Calculated properties

| Formula | Case | Theory | Remark | Hafnium 4f7/2 ionisation energy referred to the adsorbate-free surface's vacuum level after calibration against a single measured line [eV] |
|---|---|---|---|---|
| clean monoclinic HfO2(-111) slab | surface Hf atom (bonded to 6 O, and to Cl of the adsorbate; 1.3 Å below the adsorbate-free surface's top heavy atom; one of 2 alike) beside intact adsorbed BCl3, coverage 0.76 per nm² | r2SCAN ΔSCF on r2SCAN+rVV10 geometries | its lab check passed, but had no case like this; its calibration, in a metal, may not carry over; less sure for a transition metal in a compound | 21.69 |